DFT results

r2SCAN+U gives RaV2(P2O7)2 (P-1) an E_VBM − E_VBM(opposite spin) of 1.85 eV and an E_CBM(opposite spin) − E_CBM of 1.27 eV. DFT-r2SCAN predicts that CuP₃O₉ (#19) has an E_VBM − E_VBM(opposite spin) of 0.06 eV and an E_CBM(opposite spin) − E_CBM of 5.46 eV. DFT-r2SCAN predicts that Na₄LaCe₃S₈ (#166) has an E_VBM − E_VBM(opposite spin) of 0.03 eV and an E_CBM(opposite spin) − E_CBM of 0.05 eV. r2SCAN+U predicts that FeBPO₄(OH)₂ (#154) has an E_VBM − E_VBM(opposite spin) of 1.30 eV and an E_CBM(opposite spin) − E_CBM of 0.50 eV.